First-principles data

amorphous hafnium lanthanum aluminum oxynitride (Hf₀.₅La₀.₃₉Al₀.₁₁O₁.₄₃N₀.₂₁₄); r2SCAN+rVV10 (remark: a learned potential made the glass); mass density 7.616 g/cm³; Young's modulus E 114 GPa; average coordination number of the cations 6.10; bond length averaged over all bonds 2.253 Å; formation energy per atom (E_form) -3.41 eV atom⁻¹
amorphous Hf-Zr-O (cation ratio Hf:Zr = 62:38); r2SCAN+rVV10 (remark: a learned potential made the glass); mass density 7.869 g/cm³; Young's modulus E 141 GPa; average coordination number of the cations 6.45; bond length averaged over all bonds 2.116 Å; formation energy per atom (E_form) -3.69 eV atom⁻¹
amorphous Ge40Sb14Si6Te30.8Se9.2; a learned potential; mass density 5.152 g/cm³; number density n 32.89 atoms/nm³; MCN 3.195
amorphous aluminum boron silicon barium oxynitride (Al₀.₄₃B₀.₃₁Si₀.₁₈Ba₀.₀₈O₀.₈₇₄N₀.₄₅); r2SCAN+rVV10 (remark: a learned potential made the glass); mass density 3.071 g/cm³; Young's modulus E 116 GPa; average coordination number of the cations 4.18; bond length averaged over all bonds 1.898 Å; formation energy per atom (E_form) -2.31 eV atom⁻¹